Formula & Symmetry & Case & Method & Remark & Result \\
\hline
magnesium metasilicate ilmenite & - & Si-site Al & r²SCAN with HSE06 band edges & further charges may be stable & number of unpaired electrons (q = 0) 1; number of unpaired electrons (q = -1) 0.00 \\
ordered Mg$_{0.25}$Zn$_{0.75}$Se & I-42m & antisite Zn on the Se sublattice & r²SCAN with HSE06 band edges & - & number of unpaired electrons (q = +2) 0.00; number of unpaired electrons (q = +1) 1; number of unpaired electrons (q = 0) 0.00; number of unpaired electrons (q = -1) 1 \\
CuCdGaS$_3$ & Cm & Cu-site vacancy & r²SCAN with HSE06 band edges & further charges may be stable & number of unpaired electrons (q = 0) 1; number of unpaired electrons (q = -1) 0.00 \\
BaMg5Bi4 & P-3m1 & Bi vacancy, site 2d at 1/3 2/3 0.4 & r²SCAN+rVV10 with HSE06 band edges & - & number of unpaired electrons (q = +1) 0.00; number of unpaired electrons (q = 0) 1 \\
HgCd3Cl8 & R-3m & interstitial Cl & r²SCAN+rVV10 with HSE06 band edges & - & number of unpaired electrons (q = +1) 0.00; number of unpaired electrons (q = 0) 1; number of unpaired electrons (q = -1) 0.00 \\
HgP2 & Pna21 & P vacancy, site 4a at 0.01 0.73 0.15 & r²SCAN with HSE06 band edges & further charges may be stable & number of unpaired electrons (q = +1) 0.00; number of unpaired electrons (q = 0) 1; number of unpaired electrons (q = -1) 0.00 \\
GaAlTe$_3$ & Cc & Te-site vacancy, 4a site at (0.4, 0.08, 0.65) & r²SCAN+rVV10 with HSE06 band edges & further charges may be stable & number of unpaired electrons (q = 0) 0.00; number of unpaired electrons (q = -1) 1 \\
La2SnS5 & Pbam & La on Sn's site & r²SCAN with HSE06 band edges & further charges may be stable & number of unpaired electrons (q = 0) 1; number of unpaired electrons (q = -1) 0.00 \\
Ca$_3$Cu$_2$Zn$_2$As$_4$ & P-3m1 & Zn-site vanadium & r²SCAN with HSE06 band edges & - & number of unpaired electrons (q = 0) 3; number of unpaired electrons (q = -1) 4 \\
2H-tungsten ditelluride & - & W-site Nb & r²SCAN+rVV10 with HSE06 band edges & further charges may be stable & number of unpaired electrons (q = 0) 1; number of unpaired electrons (q = -1) 0.00 \\
Ag2HgGeTe2S2 & C2 & Ge vacancy & r²SCAN+rVV10 with HSE06 band edges & - & number of unpaired electrons (q = +2) 0.00; number of unpaired electrons (q = 0) 0.00; number of unpaired electrons (q = -1) 1 \\
K2TeO3 & P-3 & N on O's site & r²SCAN with HSE06 band edges & - & number of unpaired electrons (q = +3) 2; number of unpaired electrons (q = +2) 1; number of unpaired electrons (q = +1) 0.00; number of unpaired electrons (q = 0) 1; number of unpaired electrons (q = -1) 0.00 \\